{"compound": "HfVO4", "space_group": "Pc", "method": "GGA-PBEsol", "⟨d⟩ from the V site to its 5 NNs [Å]": 1.897}